DFT results

DFT-PBEsol gives MgGaAlS2Te2 in P1 (remark: doubtful: two programs disagree under PBEsol) an electron band mass of 0.25 m_e.

r2SCAN-L predicts that NiAu2Zn in P4mm (remark: doubtful: it includes the strain energy of another functional's geometry) has a formation enthalpy of -0.08 eV atom⁻¹.